First-principles data

formula & system & functional & surface formation energy [J/m2] \\
\hline
ilmenite lithium niobate(0001) surface & 14.2 Å film & DFT-PBEsol & 0.3 \\